compound  system  functional  remark  coverage-induced change in adsorption energy from the clean surface (positive if weaker) [eV]
Al(CH3)3 adsorbed on an aluminum-terminated Al3Ti(110) slab precovered with 15.0 fluorine atoms per nm²  slab cell with a surface area of 1.4 nm²  RPBE//rev-vdW-DF2  the same calculation in rev-vdW-DF2 missed its lab check on clean surfaces; the surface itself rearranges; an adsorbed state may be short-lived; the layer has a lower arrangement that the search missed; may include a further rebuilding of the surface; it binds differently on the clean surface  -0.26
adsorbed Rh(C2H4)2(acac) on rhodium (111) carrying 6.4 CH3/nm²  1.57 nm² cell, acac: acetylacetonate  RPBE//rev-vdW-DF2  the same calculation in rev-vdW-DF2 missed its lab check on clean surfaces; it may split as it lands; it binds differently on the clean surface  0.00
SiH3SiH2SiH2 adsorbed on Si-terminated Mo3Si(110) precovered with 3.7 N(CH3)2 per nm²  1.35 nm² cell  RPBE//rev-vdW-DF2  the same calculation in rev-vdW-DF2 missed its lab check on clean surfaces; the layer rearranges into a higher form than its reference, and a lower one may exist; an adsorbate has partly split; the search may have missed a lower arrangement of the layer  0.69
SiHCl3 adsorbed on Si-terminated CoSi2(111) precovered with 2.7 Me-amd per nm²  1.49 nm² cell, Me-amd: N,N'-dimethylacetamidinate  r²SCAN+rVV10//rev-vdW-DF2  the same calculation in rev-vdW-DF2 missed its lab check on clean surfaces; the layer has a lower arrangement that the search missed; the clean surface's cell may differ in width  -0.04
AlH(CH3)2 adsorbed on an aluminum-terminated Al3Ta(110) slab precovered with 7.2 bromine atoms per nm²  slab cell with a surface area of 1.4 nm²  RPBE//rev-vdW-DF2  the same calculation in rev-vdW-DF2 missed its lab check on clean surfaces; the surface itself rearranges; the layer rearranges into a lower form than its reference; may include a further rebuilding of the surface; it binds differently on the clean surface  0.66
Si3H8 on CoSi(100) (Co/Si termination) precovered by N,N′-diisopropylacetamidinate at 1.3 per nm²  1.56 nm² cell, iPr-amd: N,N'-diisopropylacetamidinate  RPBE//rev-vdW-DF2  the same calculation in rev-vdW-DF2 missed its lab check on clean surfaces; an adsorbate has partly split; an adsorbed state may be short-lived; it may split as it lands; the clean surface's cell may differ in width  1.02
C2H5(ads) on Ru(0001) (1.9 CH3C5H4/nm² preadsorbed)  slab cell with a surface area of 1.59 nm²  optB88-vdW//rev-vdW-DF2  the same calculation in rev-vdW-DF2 missed its lab check on clean surfaces; the clean surface's cell may differ in width  0.16
Ir(cod)Cp adsorbed on Ir(211) precovered with 7.7 CO per nm²  1.82 nm² cell, cod: 1,5-cyclooctadiene  r²SCAN+rVV10//rev-vdW-DF2  the same calculation in rev-vdW-DF2 missed its lab check on clean surfaces; it binds differently on the clean surface  2.51
AlCl3 on hfac-precovered (2.2 nm⁻²) Al-terminated θ-CuAl2(001)  1.83 nm² cell, hfac: hexafluoroacetylacetonate  rev-vdW-DF2  this method missed its lab check on clean surfaces; the layer rearranges into a lower form than its reference; the search may have missed a lower arrangement of the layer; the clean surface's cell may differ in width  0.65
Al(CH3)3 adsorbed on Mo(321) precovered with 7.2 CH3 per nm²  1.11 nm² cell  r²SCAN+rVV10//rev-vdW-DF2  the same calculation in rev-vdW-DF2 missed its lab check on clean surfaces; it may split as it lands; an adsorbed state may be short-lived; the search may have missed a lower arrangement of the layer; it binds differently on the clean surface  2.14
AlH(CH3) adsorbed on the CO-precovered Al-terminated RuAl(100) surface (11.2 CO/nm²)  slab cell with a surface area of 1.07 nm²  RPBE//rev-vdW-DF2  the same calculation in rev-vdW-DF2 missed its lab check on clean surfaces; the layer rearranges into a higher form than its reference, and a lower one may exist; an adsorbed state may be short-lived; it binds differently on the clean surface  1.31
RhCl3 on the Si-terminated RhSi(011) surface (MnP type, axes b < a < c) with a precoverage of 7.6 Cl per nm²  slab cell with a surface area of 1.58 nm²  optB88-vdW//rev-vdW-DF2  the same calculation in rev-vdW-DF2 missed its lab check on clean surfaces; the layer rearranges into a higher form than its reference, and a lower one may exist; an adsorbed state may be short-lived; it may split as it lands  2.28
SiH3SiH2 adsorbed on a silicon-terminated NbSi2(10-12) slab precovered with 9.1 chlorine atoms per nm²  slab cell with a surface area of 1.53 nm²  rev-vdW-DF2  this method missed its lab check on clean surfaces; the surface itself rearranges; the layer rearranges into a higher form than its reference, and a lower one may exist; an adsorbed state may be short-lived; the layer has a lower arrangement that the search missed; the search may have missed a lower arrangement of the layer; may include a further rebuilding of the surface; the clean surface was searched harder than the layer  1.43
MoH2Cp2 adsorbed on Si-terminated tetragonal MoSi2(112) precovered with 4.8 I per nm²  slab cell with a surface area of 1.65 nm²  optB88-vdW//rev-vdW-DF2  the same calculation in rev-vdW-DF2 missed its lab check on clean surfaces; the surface itself rearranges; the layer rearranges into a higher form than its reference, and a lower one may exist; an adsorbed state may be short-lived  0.53
SiHI2 on Ni/Si-terminated NiSi(111) with preadsorbed acac (1.9 nm⁻²)  1.54 nm² cell, acac: acetylacetonate  rev-vdW-DF2  this method missed its lab check on clean surfaces; an adsorbed state may be short-lived; the clean surface's cell may differ in width  0.29
WF6 on Si-terminated tetragonal WSi2(112) at an initial Si adatom coverage of 14.5 × 10¹⁴ cm⁻²  slab cell with a surface area of 1.24 nm²  RPBE//rev-vdW-DF2  the same calculation in rev-vdW-DF2 missed its lab check on clean surfaces; an adsorbed state may be short-lived; the search may have missed a lower arrangement of the layer; it binds differently on the clean surface  0.33
Al(CH3)3 on Al/Sc-terminated Al3Sc(111) with 4.3 preadsorbed N(CH3)2 per nm²  slab cell with a surface area of 1.16 nm²  r²SCAN+rVV10//rev-vdW-DF2  the same calculation in rev-vdW-DF2 missed its lab check on clean surfaces; the surface itself rearranges; it binds differently on the clean surface  0.23
Pt(CH3)2(CO)2 adsorbed on Si-terminated PtSi(011) (axes b < a < c) precovered with 3.8 N(CH3)2 per nm²  slab cell with a surface area of 1.58 nm²  optB88-vdW//rev-vdW-DF2  the same calculation in rev-vdW-DF2 missed its lab check on clean surfaces; it may split as it lands  0.56
SiH3 adsorbed on Si-terminated IrSi(011) (axes b < a < c) precovered with 8.9 CH3 per nm²  1.57 nm² cell  rev-vdW-DF2  this method missed its lab check on clean surfaces; an adsorbed state may be short-lived; the layer has a lower arrangement that the search missed  0.64
Ni(Me-amd)2 adsorbed on Al/Ni-terminated NiAl(110) precovered with 5.5 C2H5 per nm²  1.64 nm² cell, Me-amd: N,N'-dimethylacetamidinate  r²SCAN+rVV10//rev-vdW-DF2  the same calculation in rev-vdW-DF2 missed its lab check on clean surfaces; the layer rearranges into a lower form than its reference; it binds differently on the clean surface  2.66
SiH3N(CH3)2 adsorbed on a silicon-terminated NiSi2(111) slab precovered with 8.7 chlorine atoms per nm²  slab cell with a surface area of 1.15 nm²  RPBE//rev-vdW-DF2  the same calculation in rev-vdW-DF2 missed its lab check on clean surfaces; the surface itself rearranges; it binds differently on the clean surface  0.02